Computed values

Al(CH2CHCH2)Cl2 adsorbed on Al/Rh-terminated RhAl(110)
functional: rev-vdW-DF2
shortest interfacial Al–Rh bond, adsorbate Al to surface Rh: 2.49 angstrom
d_min(Al_ads-Al_surf): 2.86 angstrom
shortest interfacial C–Rh bond, adsorbate C to surface Rh: 2.24 angstrom
shortest interfacial Cl–Rh bond, adsorbate Cl to surface Rh: 2.54 angstrom
maximum C–C bond distance in the adsorbate: 1.50 angstrom
d_Al–C of the adsorbed species: 2.05 angstrom